Calculated properties

According to ωB97X-D3(BJ), the gas-phase protolysis Mo(N(CH3)2)4 + (CH3)3CNH2 → Mo((CH3)3CNH)(N(CH3)2)3 + HN(CH3)2 has a ΔrS(298 K, 1 bar) of 3.3 J/(mol K) and a reaction zero-point energy change ΔE_ZPE of 1.8 kJ/mol. According to ωB97X-D3(BJ), the gas-phase protolysis Hf(N(CH3)2)3Cp + CH3OH → Hf(N(CH3)2)3(CH3O) + CpH has a ΔrS(298 K, 1 bar) of 36.1 J/(mol K) and a reaction zero-point energy change ΔE_ZPE of -6.4 kJ/mol. According to ωB97X-D3(BJ), the gas-phase protolysis MoH2(EtCp)2 + HCOOH → MoH(EtCp)2(HCOO) + H2 has a ΔrS(298 K, 1 bar) of -63.4 J/(mol K) and a reaction zero-point energy change ΔE_ZPE of -17.2 kJ/mol. At the ωB97X-D3(BJ) level, the protonolysis reaction SiHF(CH3)2(g) + HF(g) → SiHF2CH3(g) + CH4(g) shows a ΔrS(298 K, 1 bar) of -4.6 J/(mol K) and a reaction zero-point energy change ΔE_ZPE of 4.5 kJ/mol. At the ωB97X-D3(BJ) level, the gas-phase protolysis Co(Me-amd)2 + HCl → Co(Me-amd)Cl + HMe-amd (HMe-amd: N,N'-dimethylacetamidine, Me-amd: N,N'-dimethylacetamidinate) shows a ΔrS(298 K, 1 bar) of 49.3 J/(mol K) and a reaction zero-point energy change ΔE_ZPE of 14.9 kJ/mol. At the ωB97X-D3(BJ) level, the gas-phase protolysis WH2Cp2 + CH3SH → WH2(CH3S)Cp + CpH shows a ΔrS(298 K, 1 bar) of 24.2 J/(mol K) and a reaction zero-point energy change ΔE_ZPE of -0.3 kJ/mol. At the ωB97X-D3(BJ) level, the gas-phase abstraction Zr(N(CH3)2)4 + CH3 → Zr(CH3NCH2)(N(CH3)2)3 + CH4 shows a ΔrS(298 K, 1 bar) of -7.5 J/(mol K) and a reaction zero-point energy change ΔE_ZPE of 6.9 kJ/mol. According to ωB97X-D3(BJ), the gas-phase protolysis MoHCp2F + HF → MoCp2F2 + H2 has a ΔrS(298 K, 1 bar) of -28.7 J/(mol K) and a reaction zero-point energy change ΔE_ZPE of -12.9 kJ/mol. According to ωB97X-D3(BJ), the gas-phase silylation Ni(tmeda)Cl2 + SiHCl3 → Ni(SiCl3)(tmeda)Cl + HCl (tmeda: tetramethylethylenediamine) (remark: a ground state's spin is unsure) has a ΔrS(298 K, 1 bar) of -24.7 J/(mol K) and a reaction zero-point energy change ΔE_ZPE of -6.6 kJ/mol. At the ωB97X-D3(BJ) level, the gas-phase ligand exchange Ir(CH2CHCHCH2)Cp + Al(CH3)3 → Ir(CH2CHCHCH2)(CH3) + Al(CH3)2Cp shows a ΔrS(298 K, 1 bar) of 24.1 J/(mol K) and a reaction zero-point energy change ΔE_ZPE of -2.5 kJ/mol. According to ωB97X-D3(BJ), the gas-phase oxidative-addition pathway from NiCl2 + SiH2Cl2 to NiH(SiHCl2)Cl2 (remark: spin-contaminated; a species has a lower, rearranged form; a species is a high-lying singlet, not what would really form) has a ΔrS(298 K, 1 bar) of -133.5 J/(mol K) and a reaction zero-point energy change ΔE_ZPE of -7.3 kJ/mol. At the ωB97X-D3(BJ) level, the silyl-transfer reaction Ti(CH3)Cl3 + SiH2Cl2 → Ti(SiHCl2)Cl3 + CH4 in the gas phase shows a ΔrS(298 K, 1 bar) of -21.0 J/(mol K) and a reaction zero-point energy change ΔE_ZPE of 5.1 kJ/mol. According to ωB97X-D3(BJ), the gas-phase ligand exchange Cu(iPr-amd) + SiH3N(CH3)2 → Cu(N(CH3)2) + SiH3N(C(CH3)(NCH(CH3)2))(CH(CH3)2) (iPr-amd: N,N'-diisopropylacetamidinate) has a ΔrS(298 K, 1 bar) of -2.9 J/(mol K). According to ωB97X-D3(BJ), the gas-phase ligand exchange Al(CH3CH(CH3)O)(CH3)2 + SiCl(CH3)3 → Al(CH3)2Cl + Si(CH3)3(OCH(CH3)2) has a ΔrS(298 K, 1 bar) of -7.3 J/(mol K) and a reaction zero-point energy change ΔE_ZPE of 0.3 kJ/mol. At the ωB97X-D3(BJ) level, the gas-phase protolysis Pt(MeCp)(CH3)3 + CH3CH2OH → Pt(CH3CH2O)(MeCp)(CH3)2 + CH4 shows a ΔrS(298 K, 1 bar) of -42.4 J/(mol K) and a reaction zero-point energy change ΔE_ZPE of -3.3 kJ/mol. At the ωB97X-D3(BJ) level, Rh(Me-amd)(CO)2 + H2O → RhH(Me-amd)(OH)(CO)2 (oxidative addition, gas phase) (Me-amd: N,N'-dimethylacetamidinate) (remark: a species has a lower, rearranged form) shows a ΔrS(298 K, 1 bar) of -153.8 J/(mol K) and a reaction zero-point energy change ΔE_ZPE of 3.8 kJ/mol.